DFT results

With r2SCAN+rVV10//rev-vdW-DF2, we obtain for the reaction 3 AlH3(N(CH3)3)(g) + WF6(g) → W(s) + 3 AlHF2(g) + 3 N(CH3)3(g) + 3 H2(g) (remark: this method missed its lab check, putting depositions too far uphill) a reaction energy without zero-point or thermal corrections of -3.48 eV, a ΔG at 200 °C with each gas at 1 bar of -7.16 eV, a ΔG at 300 °C with each gas at 1 bar of -7.86 eV and a ΔG at 400 °C with each gas at 1 bar of -8.56 eV.
Calculations on the reaction of RhF6(g) with 3/2 Al(CH3)3(g) to form Rh(s), 3/4 Al(CH3)2F(g), 3/4 AlF3(g) and 3 CH3F(g) with r2SCAN+rVV10//rev-vdW-DF2 (remark: this method missed its lab check, putting depositions too far uphill) yield a reaction energy without zero-point or thermal corrections of -9.81 eV, a ΔG at 200 °C with each gas at 1 bar of -10.91 eV, a ΔG at 300 °C with each gas at 1 bar of -11.15 eV and a ΔG at 400 °C with each gas at 1 bar of -11.39 eV.